Calculated properties

compound, space group, system, functional, remark, result
CoAl, Pm-3m, "antisite disorder, long-range order parameter 0.75, where 1 is ordered and 0 random, begun with parallel moments", PBEsol, from only two cells, ρ 6.19 g/cm³; ΔV/V_0 vs. the defect-free crystal with equal site count (uncertainty ≥ 0.5 percentage points) 2.8 %
gaseous IrCp(vtms), -, name: (cyclopentadienyl)(vinyltrimethylsilane)iridium, binary-encounter-Bethe (BEB) theory on Hartree-Fock orbitals with an ωB97M-V threshold, not checked against measurements, total electron ionization cross section at 8 eV 0.474 Å²; total electron ionization cross section at 10 eV 1.21 Å²; total electron ionization cross section at 12 eV 2.88 Å²; total electron ionization cross section at 15 eV 6.25 Å²; total electron ionization cross section at 20 eV 13.6 Å²; total electron ionization cross section at 30 eV 24.1 Å²
bare 4H-SiC(11-20), -, "surface C atom (bonded to H and 3 Si; level with the adsorbate-free surface's top heavy atom) beside reacted EtSH (split into C2H5S (on Si) and H (on C)), coverage 0.93 per nm²", r²SCAN ΔSCF on r²SCAN+rVV10 geometries, "its lab check passed, but had no case like this; other products may be lower", "C 1s binding energy (referenced to the vacuum level of the adsorbate-free surface, calibrated to one measured line) 288.52 eV; binding energy offset of the carbon 1s photoemission peak from the substrate's own peak 0.71 eV; initial-state C 1s chemical shift referenced to the substrate signal 0.36 eV; C 1s XPS shift due to final-state effects, measured from the substrate's own peak 0.35 eV"
Nb_1 on clean TiC(100), -, -, RPBE, the same calculation in r2SCAN+rVV10 missed its lab check on barriers, "E_d (hopping, easiest direction) 0.958 eV"
"Ni/Si-terminated NiSi(111) precovered with 1.9 (EtCp) per nm², with SiH4 adsorbed", -, surface cell area 1.54 nm², r²SCAN+rVV10//rev-vdW-DF2, the same calculation in rev-vdW-DF2 missed its lab check on clean surfaces; an adsorbed state may be short-lived, E_ads (negative if bound) -0.28 eV
fcc Cu Σ5(310)[001] symmetric tilt grain boundary with substitutional Ni, -, "coverage of 1 Ni per 0.20 nm² of grain boundary, strained in tension perpendicular to the boundary at 0 K without Poisson contraction, 40-site bicrystal supercell with a smallest lateral dimension of 3.6 Å and boundaries separated by 12 Å", RPBE, "not checked against measurements; the boundary hardly binds this guest, so it's unlikely to reach this coverage; too small to tell from the scatter between runs", change in peak tensile stress relative to the pristine grain boundary -0.7 %
clean (110)-oriented In0.5Ga0.5As surface, -, "O atom (bonded to C) of intact adsorbed CO, 0.69 nm⁻² coverage", r²SCAN ΔSCF on r²SCAN+rVV10 geometries, "its lab check passed, but had no case like this; the alloy is an ordered stand-in; less sure, as electrons probably drifted into a level that the hole pulls down", "O 1s binding energy (referenced to the vacuum level of the adsorbate-free surface, calibrated to one measured line) 539.13 eV"
α-SnO, #129, "(In(Sn)–V(O)) defect complex, charge -1, atom: O with 3 Sn at 2.17 to 2.19 Å and 1 In at 2.38 Å, 2.4 Å from the defect", HSE06 ΔSCF on r²SCAN geometries, such values missed their lab check, binding-energy shift of the O 1s photoemission peak from its position in the defect-free material -0.35 eV
bare Ag(111), -, "ordered monolayer of the thiol C11H24OS (R-SH → RS* + ½ H2, R = 11-hydroxyundecyl), 4.63 molecules per nm², 1 per cell", rev-vdW-DF2, this kind of calculation missed its lab check; without the metal adatoms that real thiolates bind, "height of the monolayer's topmost atom above that of the uncoated surface, excluding hydrogen atoms 14.1 Å"
reaction Ru(C6H6)(chd)* → Ru(C6H6)* + chd* on Ru(10-15) precovered with 5.9 O per nm², -, "1.69 nm² cell, chd: 1,3-cyclohexadiene", harmonic transition-state theory on r²SCAN+rVV10//rev-vdW-DF2, "the same calculation in rev-vdW-DF2 missed its lab check on clean surfaces' barriers; the barrier may be far too high, as the path may not begin at the reactant's lowest pose; the layer rearranges into a higher form than its reference, and a lower one may exist; the search may have missed a lower arrangement of the layer; no saddle was found on the path; may be too fast, as any rise to the separated fragments isn't counted", log10 of the unblocked reaction probability per gas-surface encounter at 300 °C (no blocking by the layer) 0.0
CoSi2, #225, "He(i), He dissolved from He gas into its most stable position, adjacent to 8 Si and 6 Co", r²SCAN, not checked against measurements, solution energy without ZPE correction 2.05 eV; heat of solution with zero-point correction 2.18 eV
amorphous indium zinc oxide with an atomic In:Zn ratio of 2:1, -, "O atom (bonded to 2 In and 2 Zn at 1.97 to 2.27 Å), pristine, quenched model 3", r²SCAN with semicore states, such values missed their lab check; a learned potential made the glass, oxygen-17 quadrupolar coupling C_Q 3.83 MHz
Ti2N, #136, "anti-rutile-type structure, in tension along [001], other stresses relaxed", r²SCAN, -, volume change at 15% tensile strain 8.2 %; volume change at 17.5% tensile strain 9.5 %; volume change at 20% tensile strain 10.8 %; volume change at 22.5% tensile strain 12.0 %; volume change at 25% tensile strain 13.3 %; volume change at 27.5% tensile strain 14.3 %
reaction Ni(s) + N2O(g) → NiO(s) + N2(g), -, -, r²SCAN+rVV10//rev-vdW-DF2, not checked against measurements, "reaction energy (electronic) -2.92 eV; ΔG_rxn (200 °C, each gas at 1 bar) -2.92 eV; ΔG_rxn (300 °C, each gas at 1 bar) -2.91 eV; ΔG_rxn (400 °C, each gas at 1 bar) -2.91 eV"
amorphous SiO2 with 2.1 OSiMe3 and 2.1 OH per nm², -, "etch step (*O)3Si(OSi(CH3)3) + HF(g) + H2O(g) → (*O)3SiF + H2O(g) + Si(CH3)3(OH)(g) (HF replacing OSi(CH3)3, with H2O as the proton's relay), at the Si that starts bonded to O at 1.59, O at 1.61, O at 1.65 and O at 1.65 Å, whose 1.59 Å bond breaks, 1.45 nm² cell", HSE06-D3(BJ)//r²SCAN+rVV10, one patch of a glass that a learned potential made; one site of one small amorphous model; the product has a lower form, "calculated band gap E_g of the thin slab after reaction (surface states included, any gas-phase product removed) 6.49 eV; E_HOMO − E_vac of the slab (after the step, any gaseous product desorbed) -7.86 eV; vacuum-aligned lowest unoccupied level of the product slab, free of gaseous products -1.36 eV"
perovskite SrHfO3 with 1 In_Hf and 1 Nb_Hf substitutions in 8 formula units, -, "minimum-energy arrangement found, unstressed, SG P-1, axes of the pseudocubic cell labeled a ≤ b ≤ c, single domain, T = 0 K, fixed strain", LDA, not checked against measurements, large-signal permittivity along a over ±1 MV/cm 34.3; polarization change ΔP along a under an applied field of 1 MV/cm 2.95 μC cm⁻²; stored energy density at 1 MV/cm along a 1.46 J/cm³
a free-standing (111) film of 3 cation layers cut from polar orthorhombic (Pca21) HfO2, -, "polar axis c, with 4 × (O replaced by 2 F) on each face per 45 Å² cell", r²SCAN+rVV10, not checked against measurements; it may have no barrier to the lower form; only metastable, mean bond length of F bound to 1 cation (at the polarization's negative face) 1.88 Å; mean Bader charge of F bound to 1 cation (at the polarization's negative face) -0.64 e; mean M–(μ_2-F) bond distance on the face with negative bound charge 2.16 Å; average Bader charge of F bonded to 2 cations at the negative polar face -0.74 e; mean M–(μ_3-F) bond distance on the face with negative bound charge 2.19 Å; average Bader charge of F bonded to 3 cations at the negative polar face -0.77 e
Nb_Cu defect 1.0 Å beneath the Al-terminated (001) surface of θ-CuAl2, -, -, RPBE on rescaled rev-vdW-DF2 geometries, "the same calculation in rev-vdW-DF2 missed its lab check on pure metals; reference state: a whole plane shifted sideways, so it may depend on the slab's size", energy of segregation from the corresponding site 3.5 Å deep to this site (negative if favorable) -0.63 eV
CHCHCHC on η2-CuAl(001) with mixed Al/Cu termination (cell axes ordered b < c < a), -, -, rev-vdW-DF2, -, nearest-neighbour C_ads–Al_surf distance 1.95 Å; nearest-neighbour C_ads–Cu_surf distance 2.17 Å; length of the longest C-C bond within the adsorbed species 1.44 Å; d_max(C-H) within the adsorbate 1.10 Å
amorphous oxide with a metal composition of In:Ga:Zn = 5:1:3, -, "Ga atom (bonded to 4 O; to 5 O without the defect; 2.32 Å from the defect) at an O vacancy holding two H (charge +2; as one H on metal and a hydroxyl; the missing O was bonded to 2 In, 1 Ga and 1 Zn; nearest metals In at 2.2 Å, Zn at 2.2 Å, In at 2.3 Å, Ga at 2.3 Å and In at 3.4 Å)", HSE06 on r²SCAN geometries, such values missed their lab check; a learned potential made the glass, ⁷¹Ga C_Q 33.4 MHz
isolated Pd atom adsorbed at the B-type ledge of Au(111) (triangular microfacet geometry), -, -, transition-state theory on PBEsol with r²SCAN+rVV10's prefactor, "the same calculation in r2SCAN+rVV10 missed its lab check on barriers; only a scale, as the barrier is under 3 kT", terrace hopping rate per path at 250 °C 2.2e+11 s⁻¹; terrace hopping rate per path at 400 °C 3.7e+11 s⁻¹
atomic zinc at the coherent boundary between (111)-oriented Cu and two-layer h-BN, -, "area per solute 0.66 nm², supercell with 1:1 surface cells, rotation angle 0°, in-plane strains in BN of 0.7% and 0.7%", rev-vdW-DF2, "the same calculation in r2SCAN missed its lab check; an idealized interface, with no sites tried inside the BN; includes a transfer of charge that parted faces wouldn't have", "effect of solute on work of separation, per solute atom, Rice-Wang (positive = cohesion-enhancing, negative = embrittling), BN-side fracture surface carrying the solute 1.43 eV"
pristine hexagonal La2O3(0001), -, "Hf atom (bonded to 4 Cl, and to O of the surface) of intact adsorbed HfCl4, 0.83 nm⁻² coverage", r²SCAN ΔSCF on r²SCAN+rVV10 geometries, "not checked against measurements; a little less sure, as it converged slowly; less sure for a transition metal in a compound", E_B(Hf 4f7/2) − E_B(Hf 4f7/2 of Hf bonded to 4 Cl in gas-phase HfCl4) -2.68 eV; final-state component ΔE_final of the Hf 4f7/2 shift from Hf bonded to 4 Cl in HfCl4 gas -1.11 eV
Rh, Fm-3m, "C-O pair (interstitial C and interstitial O), 108-site supercell, 4.15 Å apart, sharing no host neighbours, C beside 6 Rh, O beside 4 Rh", RPBE on rescaled r²SCAN geometries, not checked against measurements; may not be converged with the cell's size, E_b (positive if bound) 0.025 eV
reaction SiH3CH3* → CH3* + SiH3* on Si-terminated MnP-type RhSi(011) (axes b < a < c) precovered with 8.8 Cl per nm², -, surface cell area 1.58 nm², optB88-vdW//rev-vdW-DF2, the same calculation in rev-vdW-DF2 missed its lab check on clean surfaces' barriers; a pose with a barely broken bond is lower; an adsorbed state may be short-lived; the saddle has no imaginary mode on a rigid slab, reaction barrier measured from the adsorbed reactant 1.06 eV
otherwise H-covered Ge(110), -, "those unreacted Ge-H bonds that were held in place (9 per cell) around the step SiH2Cl2(g) → SiHCl2* + H* (at two bonded surface atoms (bare Ge and bare Ge)), 1.4 nm² cell", finite-field PBEsol, not checked against measurements; each bond is taken as a local mode, "total infrared stretching intensity before the reaction step, polarised perpendicular to the surface 133 km/mol"
amorphous oxide with a metal composition of In:Ga:Zn = 2:1:3, -, "O atom (bonded to 3 In and 1 Zn; 2.73 Å from the defect) at an O vacancy holding two H (charge 0; as two H on metals; the missing O was bonded to 3 In and 1 Zn; nearest metals In at 2.0 Å, Zn at 2.3 Å, In at 2.5 Å, In at 2.5 Å and Zn at 2.6 Å)", r²SCAN, not checked against measurements; a learned potential made the glass; with the core hole its sign may differ, O 1s BE shift (initial state only) vs. mean O BE of the defect-free film 0.06 eV; initial-state O 1s core-level binding energy shift relative to the same atom in the defect-free structure -0.23 eV
ordered Sc0.125Al0.875N, #8, "Ar(i), ordered alloy, under the most favorable growth conditions for the defect, Δμ_Ar = 0 eV relative to the elemental phase", r²SCAN with HSE06 band edges, a lower state may be missing; the guest may have taken a host atom's site; not converged with the cell's size; not checked against measurements, E_form at the VBM (q = +2) 5.35 eV
amorphous gallium zinc oxide with an atomic Ga:Zn ratio of 2:1, -, "O atom (bonded to 3 Ga; to 2 Ga and 1 Zn without the defect; 3.98 Å from the defect) at an O vacancy (charge 0; the missing O was bonded to 2 Ga and 1 Zn; nearest metals Ga at 1.4 Å, Ga at 1.6 Å, Zn at 2.4 Å, Ga at 3.1 Å and Ga at 3.3 Å)", HSE06 on r²SCAN geometries, such values missed their lab check; a learned potential made the glass, oxygen-17 quadrupolar coupling C_Q 4.29 MHz
ordered Hf0.5Zr0.5O2, #7, "(C(O)–La(Hf)) defect complex, polar orthorhombic phase, Hf and Zr in alternate (001) planes, charge 0, spin 1/2, on the O site with 2 Hf and 2 Zr at a mean 2.19 Å, about C1 symmetry, nucleus: Zr with 6 O at 2.05 to 2.18 Å and 1 C at 2.59 Å, 2.59 Å from the atom with the most spin", r²SCAN on HSE06 geometries, this charge is never the stable one; the isotropic part lacks core polarization; in a test radical the isotropic part was over 25% off the all-electron value, ⁹¹Zr dipolar hyperfine term T (A∥ = a_iso + 2T) -8.77 MHz
clean Ir(111), -, "band of the Ir-H stretch of IrH bonded to 9 Ir (one mode per cell) at the reacting site before the step Et* + H* → C2H6 (earlier: C2H6 dissociates at a bond to H), cell area 1.0 nm²", PBEsol, -, mean bond distance of the stretching bonds 1.599 Å
gas-phase ligand-exchange reaction Ta(CH3)3Cl2 + AlCl3 → Ta(CH3)2Cl3 + Al(CH3)Cl2, -, -, ωB97X-D3(BJ), -, "Ta-Cl bond length in the first product (bond formed by the reaction) 2.32 Å; Ta-Cl Mayer BO (bond formed, product 1) 1.13; partial atomic charge (Hirshfeld) on Ta in product 1 0.65 e; Al–C internuclear separation for the new bond in the second-listed product 1.93 Å; second-product Mayer bond order for the newly created Al–C bond 1.13; Hirshfeld charge on Al in the second product 0.56 e"